Formula & System & Method & Remark & Result \\
\hline
reaction Zr(cyclo[CCHCHCHCH])(N(CH3)2)3* → Zr(N(CH3)2)3* + cyclo[CCHCHCHCH]* on Al-terminated D023-ZrAl3(110) & - & optB88-vdW//rev-vdW-DF2 & this method puts whole depositions too far uphill & energy change of the surface reaction, each species adsorbed on its own 0.10 eV \\
baddeleyite (ZrO2) & pair made of titanium replacing zirconium and lanthanum replacing zirconium, charge 0, spin 1/2, about C1 symmetry, nucleus: O with 3 Zr at 2.06 to 2.14 Å, 2.68 Å from the atom with the most spin & HSE06 & a lower, rearranged state exists & ¹⁷O A_iso -5.81 MHz; anisotropic part b of the ¹⁷O hyperfine interaction (A∥ = a_iso + 2b) -4.61 MHz; Voronoi spin population of the atom 0.025 electrons; s-projected spin magnetization within the atom's PAW sphere 0.001 electrons; p-projected spin magnetization within the atom's PAW sphere 0.022 electrons \\
(110) ZnF2 & reaction Zn* + 2 F* + N2H4(g) → Zn vacancy + ZnF2(N2H4)(g) at a top Zn atom (originally bonded to 5 F), 1.65 nm² cell & RPBE//r2SCAN+rVV10 & not checked against measurements & net reaction energy per atom removed 1.13 eV \\
interstitial H near the SiO2/GaN(1-100) interface & 1.9 Å into the amorphous SiO2 from interface 2, bonded to 1 O at charge +1, bonded to 1 Si at charge -1, Fermi level at the VBM of GaN, against H2 molecules & HISS & one site in one model; not checked against measurements & formation energy, charge state +1 -2.87 eV \\